Simulation summary

[GGA-PBEsol] Sc3Ir3Ge2Si (P31m), neutral iridium vacancy defect, 27-atom cell, from the pure elements: formation energy = 2.7 eV
[DFT-LDA] Ca5P3H (P6_3/mcm), neutral hydrogen vacancy defect, 36-atom cell, from the pure elements (remark: doubtful: it includes the strain energy of another functional's geometry): formation energy = 1.4 eV
[HSE06 hybrid DFT] Au5Ag7 (Pmm2), neutral silver vacancy defect (site 4 of 5), 36-atom cell, Ag-rich (remark: doubtful: it includes the strain energy of another functional's geometry): formation energy = 0.8 eV
[HSE06 hybrid DFT] WNi6Ga (P4/mmm), neutral tungsten vacancy defect, 32-atom cell, from the pure elements (remark: doubtful: it includes the strain energy of another functional's geometry): formation energy = 0.3 eV
[PET-OMat-S+D3(BJ) (machine-learned potential)] TeBr4 (C2/c), neutral Br vacancy (2-fold site), 30-atom cell, Te-rich: formation energy = 1.0 eV
[PET-OMat-S (machine-learned potential)] Sr2Pt6BP (R-3m), neutral strontium vacancy defect, 30-atom cell, from the pure elements: formation energy = 3.6 eV
[r2SCAN+SOC] Zr4NiCu (P4/mcc), neutral copper vacancy defect, 24-atom cell, from the pure elements (remark: doubtful: it includes the strain energy of another functional's geometry): formation energy = 1.2 eV
[DFT-LDA] Ti4RhCo (P4/mmm), neutral rhodium on the cobalt site, 24-atom cell, from the pure elements (remark: doubtful: it includes the strain energy of another functional's geometry): formation energy = -0.9 eV
[GGA-PBEsol] HfRh6Ga (P4/mmm), neutral rhodium on the hafnium site, 32-atom cell, from the pure elements: formation energy = 3.1 eV
[vdW-DF2] Nb14VSn (P4/mmm), neutral niobium vacancy defect (site 2 of 5), 32-atom cell, from the pure elements (remark: doubtful: it includes the strain energy of another functional's geometry): formation energy = 1.4 eV
[r2SCAN+SOC] HgZn2S3 (R3), neutral Zn-on-Hg antisite (site 1 of 2), 24-atom cell, from the pure elements: formation energy = -1.6 eV
[r2SCAN meta-GGA] La2Ni3IrSn4 (P-4m2), neutral tin vacancy defect (site 1 of 3), 30-atom cell, from the pure elements: formation energy = 2.4 eV
[SevenNet-0 (machine-learned potential)] CaCuZnAl (R3m), neutral Zn vacancy, 32-atom cell, from the pure elements: formation energy = 0.7 eV
[HSE06 hybrid DFT] SnTiNb2S8, neutral sulfur vacancy defect (site 6 of 8) in a sheet, 36-atom cell, from the pure elements (remark: doubtful: it includes the strain energy of another functional's geometry): formation energy = 0.4 eV
[r2SCAN meta-GGA] MoCuAl2 (Cmmm), neutral aluminum vacancy defect, 32-atom cell, from the pure elements: formation energy = 2.7 eV
[PET-OMat-S (machine-learned potential)] Hf6PtTe2 (P31m), neutral tellurium on the hafnium site (11-fold site), 27-atom cell, from the pure elements: formation energy = 0.5 eV
[r2SCAN meta-GGA] Hf6InAl (P4/mmm), neutral hafnium vacancy defect (next to 8 Hf and 4 In), 32-atom cell, from the pure elements: formation energy = 2.1 eV
[PET-MAD-S 1.6 (machine-learned potential)] FrLiMgTe2 (I-4m2), neutral magnesium on the lithium site, 25-atom cell, from the pure elements: formation energy = 0.9 eV
[r2SCAN meta-GGA] Hf4MoPd3 (P4/mmm), neutral molybdenum on the hafnium site (8-fold site), 32-atom cell, from the pure elements: formation energy = 1.7 eV
[r2SCAN meta-GGA] Mo2Rh3Co3 (P-6m2), neutral molybdenum vacancy defect (site 2 of 2), 24-atom cell, from the pure elements: formation energy = 2.1 eV
[GGA-PBEsol] Ni3Sb (Pm-3n), neutral nickel vacancy defect, 32-atom cell, Sb-rich: formation energy = 0.2 eV
[GGA-PBEsol] Hf5Cu3 (P4/mmm), neutral nitrogen at an interstitial site, 32-atom cell, Hf-rich: formation energy = -2.5 eV
[AM05] Mg2YSnN (P4/mmm), neutral tin on the magnesium site, 30-atom cell, from the pure elements (remark: doubtful: it includes the strain energy of another functional's geometry): formation energy = 1.9 eV
[r2SCAN meta-GGA] Zr6GeSb2 (P31m), neutral zirconium on the antimony site, 27-atom cell, from the pure elements: formation energy = 4.0 eV
[r2SCAN meta-GGA] CdHg3Zn3Te7 (R3m), neutral mercury on the zinc site (site 1 of 3), 42-atom cell, from the pure elements: formation energy = 0.6 eV
[r2SCAN meta-GGA] CaCuF6 (R-3), neutral H interstitial, 32-atom cell, from the pure elements: formation energy = -2.9 eV
[r2SCAN meta-GGA] Zr2TiNb3N6 (P3m1), neutral nitrogen vacancy defect (site 1 of 6), 48-atom cell, from the pure elements: formation energy = 3.3 eV
[PET-OMat-S (machine-learned potential)] Au5AgGa (P4/mmm), neutral silver vacancy defect, 28-atom cell, from the pure elements: formation energy = 0.6 eV
[GGA-PBEsol] Sc3Ru2Au (P4/mmm), neutral gold on the ruthenium site, 24-atom cell, from the pure elements: formation energy = -0.4 eV
[GGA-PBEsol] Sr2ZnIn2 (C2/m), neutral In vacancy (next to 2 Zn), 30-atom cell, from the pure elements: formation energy = 1.4 eV
[r2SCAN+SOC] Ti2TaSn (P42/mmc), neutral Ti vacancy, 32-atom cell, from the pure elements (remark: doubtful: it includes the strain energy of another functional's geometry): formation energy = 1.8 eV
[HSE06 hybrid DFT] CoPtNi2Al4 (I4/mmm), neutral platinum on the nickel site, 32-atom cell, from the pure elements (remark: doubtful: it includes the strain energy of another functional's geometry): formation energy = -0.8 eV